We ran r2SCAN+rVV10 on Cu₃Au(111) on top of MoSi₂(101) and found that its work of separation is 2.95 J m-2, its work of adhesion Wad (at most 2γ_metal) is 2.95 J m-2, its contact angle is 35 degrees and its interfacial distance is 1.79 Å.
When Pa-3 PtP2(100) on Pnma LaYO3(100) is calculated with r2SCAN+rVV10, the work of separation is 1.50 J m-2, the shortest interatomic distance across the interface is 1.63 Å and the dipole potential step across the interface is 2.10 eV.
When TmTl(100) on a Ba₃In₂O₆(001) substrate is calculated with r2SCAN+rVV10 (remark: this method failed a lab check: work of separation), the work of separation is 2.46 J m-2.
When AgIn₅Se₈(001) on a PbZrO₃(001) substrate is calculated with r2SCAN+rVV10, the work of separation is 0.59 J m-2, the shortest interatomic distance across the interface is 2.23 Å and the dipole potential step across the interface is -0.28 eV.
When Ta₅Si₃(110) on an YCu₅(0001) substrate is calculated with r2SCAN+rVV10, the work of separation is 3.70 J m-2, the shortest interatomic distance across the interface is 2.35 Å and the contact potential difference V_CPD is -0.50 eV.
When PbSe(110) on a SrNb₂O₆(010) substrate is calculated with r2SCAN+rVV10, the work of separation is 0.57 J m-2, the shortest interatomic distance across the interface is 2.56 Å and the dipole potential step across the interface is 0.47 eV.
When Rh(001) on top of Ta₃N₅(011) is calculated with r2SCAN+rVV10 (remark: this method failed its lab check), the work of separation is 2.68 J m-2, the work of adhesion Wad (at most 2γ_metal) is 2.68 J m-2 and the contact angle is 97 degrees.
We ran r2SCAN+rVV10 on BaTe₃(100) on a SrF₂(110) substrate and found that its work of separation is 0.17 J m-2, its shortest interatomic distance across the interface is 3.35 Å and its dipole potential step across the interface is 0.01 eV.